{"formula": "amorphous In-Ga-Zn-O (In:Ga:Zn = 2:1:1)", "case": "O atom (bonded to 1 In, 2 Ga and 1 Zn; 2.78 Å from the defect) at an O vacancy (charge 0; the missing O was bonded to 2 Ga and 1 Zn; nearest metals Zn at 1.5 Å, Ga at 1.6 Å, Ga at 2.3 Å, Ga at 2.5 Å and Ga at 3.4 Å)", "xc": "HSE06 on r²SCAN geometries", "remark": "such values missed their lab check; a learned potential made the glass", "¹⁷O NMR quadrupolar coupling parameter C_Q [MHz]": -3.35}
{"formula": "amorphous InGaZnO4 of low density (5.53 g/cm³)", "case": "O atom (bonded to 1 In and 2 Zn; 3.83 Å from the defect) at interstitial H (charge +1; as a hydroxyl; nearest metals Ga at 2.5 Å, In at 2.7 Å, In at 2.7 Å, In at 2.8 Å and Zn at 3.1 Å)", "xc": "HSE06 on r²SCAN geometries", "remark": "such values missed their lab check; a learned potential made the glass", "¹⁷O NMR quadrupolar coupling parameter C_Q [MHz]": 4.56}
{"formula": "amorphous In-Zn-O with In:Zn = 1:3", "case": "O atom (bonded to 1 In and 3 Zn; 2.88 Å from the defect) at an O vacancy holding one H (charge -1; as H on metal; the missing O was bonded to 1 In and 3 Zn; nearest metals Zn at 2.0 Å, Zn at 2.1 Å, Zn at 2.4 Å, In at 2.5 Å and Zn at 3.1 Å)", "xc": "LAK on r²SCAN geometries", "remark": "such values missed their lab check; a learned potential made the glass; it may ionize in a larger cell; metals trap two of the electrons, and in HSE06 such forms are almost never as stable as charge +1; includes a lasting rearrangement of the glass", "¹⁷O NMR quadrupolar coupling parameter C_Q [MHz]": -1.19}
{"formula": "amorphous In-Ga-O with In:Ga = 1:5", "case": "O atom (neighbours Ga at 1.86 Å (which has 4 O), Ga at 1.87 Å (5 O), Ga at 1.90 Å (4 O); 2.49 Å from the defect) at an O vacancy holding one H (charge +1; as H on metal; the missing O was bonded to 3 Ga; nearest metals Ga at 1.8 Å, Ga at 2.2 Å, Ga at 2.3 Å, Ga at 2.8 Å and Ga at 3.4 Å)", "xc": "LAK on r²SCAN geometries", "remark": "such values missed their lab check; a learned potential made the glass", "¹⁷O NMR quadrupolar coupling parameter C_Q [MHz]": 5.00, "EFG tensor asymmetry": 0.51}
{"formula": "In2O3 in the amorphous state", "case": "O atom (bonded to 3 In; 3.79 Å from the defect) at an O vacancy (charge 0; the missing O was bonded to 3 In; nearest metals In at 1.7 Å, In at 2.0 Å, In at 2.6 Å, In at 3.8 Å and In at 3.8 Å)", "xc": "DFT-r2SCAN", "remark": "such values missed their lab check; a learned potential made the glass; it may ionize in a larger cell", "¹⁷O NMR quadrupolar coupling parameter C_Q [MHz]": 3.66, "EFG tensor asymmetry": 0.55}
{"formula": "amorphous Ga-Zn oxide (Ga:Zn = 1:5)", "case": "O atom (bonded to 4 Zn; 3.08 Å from the defect) at an O vacancy holding one H (charge +1; as H on metal; the missing O was bonded to 4 Zn; nearest metals Zn at 1.8 Å, Zn at 1.9 Å, Zn at 1.9 Å, Zn at 2.7 Å and Ga at 3.8 Å)", "xc": "LAK on r²SCAN geometries", "remark": "such values missed their lab check; a learned potential made the glass; the sign means little, as η is near 1", "¹⁷O NMR quadrupolar coupling parameter C_Q [MHz]": -1.68}
{"formula": "amorphous In-Ga-Zn-O (In:Ga:Zn = 3:1:2)", "case": "O atom (bonded to 1 In, 1 Ga and 1 Zn; to 2 In, 1 Ga and 1 Zn without the defect; 3.05 Å from the defect) at an O vacancy holding one H (charge -1; as H on metal; the missing O was bonded to 1 In, 1 Ga and 2 Zn; nearest metals Zn at 1.9 Å, Ga at 1.9 Å, Zn at 2.4 Å, In at 3.2 Å and Ga at 3.4 Å)", "xc": "HSE06 on r²SCAN geometries", "remark": "such values missed their lab check; a learned potential made the glass; it may ionize in a larger cell; metals trap two of the electrons, and in HSE06 such forms are almost never as stable as charge +1", "¹⁷O NMR quadrupolar coupling parameter C_Q [MHz]": 4.25}
{"formula": "amorphous In-Ga-O with In:Ga = 1:1", "case": "O atom (bonded to 1 In and 2 Ga; 3.33 Å from the defect) at interstitial H (charge -1; as a hydroxyl; nearest metals Ga at 2.5 Å, In at 2.6 Å, Ga at 2.8 Å, In at 3.2 Å and In at 3.3 Å)", "xc": "DFT-r2SCAN", "remark": "such values missed their lab check; a learned potential made the glass; metals trap two of the electrons, and in HSE06 such forms are almost never as stable as charge +1", "¹⁷O NMR quadrupolar coupling parameter C_Q [MHz]": 4.44, "EFG tensor asymmetry": 0.72}
{"formula": "amorphous In-Ga-O with In:Ga = 3:1", "case": "O atom (bonded to 3 In; 3.38 Å from the defect) at an O vacancy (charge +2; the missing O was bonded to 4 In; nearest metals In at 2.4 Å, In at 2.5 Å, In at 2.6 Å, In at 3.1 Å and In at 3.2 Å)", "xc": "DFT-r2SCAN", "remark": "such values missed their lab check; a learned potential made the glass; includes a lasting rearrangement of the glass", "¹⁷O NMR quadrupolar coupling parameter C_Q [MHz]": 5.17, "EFG tensor asymmetry": 0.47}
{"formula": "amorphous In-Ga-Zn oxide (In:Ga:Zn = 2:1:3)", "case": "O atom (bonded to 2 In, 1 Ga and 1 Zn; 3.87 Å from the defect) at interstitial H (charge -1; as a hydroxyl; nearest metals Zn at 2.4 Å, Zn at 2.5 Å, In at 2.6 Å, In at 2.6 Å and In at 2.7 Å)", "xc": "LAK on r²SCAN geometries", "remark": "such values missed their lab check; a learned potential made the glass; metals trap two of the electrons, and in HSE06 such forms are almost never as stable as charge +1; includes a lasting rearrangement of the glass", "¹⁷O NMR quadrupolar coupling parameter C_Q [MHz]": -1.12}
{"formula": "amorphous In-Ga-Zn oxide (In:Ga:Zn = 2:2:1)", "case": "O atom (bonded to 1 In, 1 Ga and 1 Zn; 3.02 Å from the defect) at interstitial H (charge +1; as a hydroxyl; nearest metals Ga at 2.5 Å, In at 2.7 Å, Ga at 2.8 Å, Zn at 2.8 Å and In at 2.9 Å)", "xc": "HSE06 on r²SCAN geometries", "remark": "such values missed their lab check; a learned potential made the glass", "¹⁷O NMR quadrupolar coupling parameter C_Q [MHz]": 3.76}
{"formula": "amorphous In-Ga-O with In:Ga = 1:2", "case": "O atom (bonded to 1 In and 3 Ga; 2.43 Å from the defect) at an O vacancy holding one H (charge -1; as H on metal; the missing O was bonded to 2 In and 2 Ga; nearest metals Ga at 1.9 Å, Ga at 2.4 Å, In at 2.5 Å, In at 2.6 Å and In at 2.7 Å)", "xc": "LAK on r²SCAN geometries", "remark": "such values missed their lab check; a learned potential made the glass; metals trap two of the electrons, and in HSE06 such forms are almost never as stable as charge +1", "¹⁷O NMR quadrupolar coupling parameter C_Q [MHz]": 2.59}